* amorphous oxide with a metal composition of In:Ga:Zn = 1:4:1, 12 In atoms, undefected host, quenched structure no. 6: DFT (r2SCAN) (remark: not checked against measurements; a learned potential made the glass) site-averaged In 1s binding energy shift ΔEB neglecting final-state effects for the 6 atoms with a first coordination shell of 5 O, relative to the overall In average 0.11 eV, site-averaged In 1s binding energy shift ΔEB neglecting final-state effects for the 4 atoms with a first coordination shell of 6 O, relative to the overall In average -0.31 eV